Calculated properties

Compound & Symmetry & Functional & Result & experiment \\
\hline
NaAsTe2 & P21 & r²SCAN+rVV10 & energy relative to the most stable decomposition products 37 meV/atom & - \\
AgTe & P2$_{1}$/c & r²SCAN & calculated smallest direct gap 1.01 eV & AgTe (orthorhombic, Pnma): band gap = 0.73 eV \\